compound  symmetry  system  method  lowest Eu²⁺ 4f–5d absorption energy [eV]  5d → 4f emission energy Eem of Eu²⁺ [eV]
lanthanum calcium oxyborate  Cm, no. 8  site: Ca1  r2SCAN+U ΔSCF, scaled to measurement  2.26  1.22